formula & space group & case & functional & proportion of states on the magnetic ions at the poorer edge of the DMFT band gap, defined as 0 if the gap is absent or set by a broad band [%] \\
\hline
CoFe3Ga & Cm, No. 8 & u: 4.0, double counting: fixed, bands: r2scan, kelvin: 600 & r²SCAN+DMFT at 600 K with U = 4 eV and a fixed double counting & 0.00 \\